Calculated properties

crystal & system & functional & remark & result \\
\hline
diamond (Fd-3m) with Si on 1.56% of the C sites (2.8×10²¹ cm⁻³) & periodic array of neutral dopants, at the undoped r2SCAN lattice, site symmetry -43m & r²SCAN & not checked against measurements & mean nearest-neighbour distance of silicon 1.717 Å; off-site displacement of the silicon atom 0.00 Å; mean nearest-neighbour distance at the substitution site in the pristine host 1.541 Å \\
Zn2SnO4 (P4122) with Si on 12.5% of the Sn sites (1.5×10²¹ cm⁻³) & periodic array of neutral dopants, at the undoped r2SCAN lattice, site symmetry 2 & r²SCAN & not checked against measurements & mean nearest-neighbour distance of silicon 1.842 Å; smallest first-neighbour distance around silicon 1.785 Å; maximum Si–ligand bond length 1.897 Å; off-site displacement of the silicon atom 0.03 Å; mean nearest-neighbour distance at the substitution site in the pristine host 2.076 Å \\